First-principles data

Calculations on a Mg-for-In substitution (Mg_In) (site 3 of 5) in Ca3In12Sn (#123) (1/24 substitution) with r2SCAN yield an electronic DOS in a window of about ±0.4 eV centered on the Fermi energy of 0.449 states/eV per atom.
Calculations on a (100) slab of NbPd8 (roughly 8 Å in thickness, a {110} face of the cubic parent, outermost palladium substituted with nickel) with r2SCAN yield an electronic DOS in a window of about ±0.2 eV centered on the Fermi energy of 0.591 states/eV per atom, an electron spin polarization in an energy window around E_F of -25.98 % and a maximum atom-resolved spin moment of 1.187 μ_B.
With MS1, we obtain for a Zn-for-Pt substitution (Zn_Pt) in RhPt3Al4 (#146) (1/12 substitution) (remark: doubtful: it includes the strain energy of another functional's geometry) a substitution energy of 1.3 eV.
With HSE06, we obtain for GeSiC2 (#40) an electronic DOS in a window of about ±0.2 eV centered on the Fermi energy of 0.207 states/eV per atom.
With PBEsol, we obtain for the (1 1 0) surface plane of TaRuCoZn (#216) (slab thickness = 8.5 Å) a WF of 4.7 eV.
With BEEF-vdW, we obtain for a (10-10) slab of CoNiGe (film thickness ~11 Å, plane indexed on the ordered lattice, Ru replacing the outermost Co atoms) a WF of 5.1 eV.
With LDA, we obtain for the (0 1 0) surface plane of SrTaF7 (#11) (slab thickness = 7.2 Å) a computed E_g^dir of 5.577 eV.
Calculations on a Zn-for-Co substitution (Zn_Co) in CoSi4 (#139) (1/5 substitution) with HSE06 yield a substitution energy of 4.1 eV.
With PBEsol, we obtain for RbGeSbBr6 (P312) an average electron effective mass of 0.60 m₀.
With PBEsol, we obtain for a neutral Ca vacancy (V_Ca) in CaTiNbIr2 (#119) (simulation box of 25 atoms) an electronic DOS in a window of about ±0.4 eV centered on the Fermi energy of 0.690 states/eV per atom.
With rVV10, we obtain for Ta substituting for Nb (site 1 of 2) in Hf2ZrNb2S10 (P3m1) (1 in 6) an electronic DOS in a window of about ±0.4 eV centered on the Fermi energy of 0.340 states/eV per atom.
With PBEsol, we obtain for LaPdIn (#189) an electronic DOS in a window of about ±0.2 eV centered on the Fermi energy of 0.795 states/eV per atom.
With r2SCAN, we obtain for the (1 0 0) surface plane of GaAlNAs (#31) (slab thickness = 8.7 Å) a valence band maximum below the vacuum level of 5.3 eV.
With PBEsol, we obtain for a (100) slab of Sr2CoPtO6 (thickness ≈ 8 Å, S substituted for the outermost O) a magnetic moment per atom of 0.4 μ_B/atom.
With HSE06, we obtain for the (0 0 1) surface plane of YNi4As2 (#136) (slab thickness = 5.6 Å) (remark: doubtful: it includes the strain energy of another functional's geometry) an E_surf of 1.6 J/m².
With MS0, we obtain for Re substituting for Ru in NaLa2RuO6 (P21/c) (1 in 4) (remark: not the ground state) a computed energy gap between occupied and unoccupied states of 0.000 eV.